At the r2SCAN level, an O atom (bonded to 2 In and 1 Ga; 3.27 Å from the defect) at an O vacancy holding one H (charge -1; as H on metal; the missing O was bonded to 1 In, 1 Ga and 2 Zn; nearest metals Ga at 1.9 Å, Zn at 2.0 Å, In at 2.2 Å, Zn at 2.7 Å and Ga at 3.5 Å) in low-density non-crystalline InGaZnO4 (mass density 5.53 g/cm³) (remark: such values missed their lab check; a learned potential made the glass; it may ionize in a larger cell; metals trap two of the electrons, and in HSE06 such forms are almost never as stable as charge +1) shows a ¹⁷O quadrupolar coupling constant C_Q of 4.68 MHz and an asymmetry parameter of the nuclear quadrupole interaction of 0.34.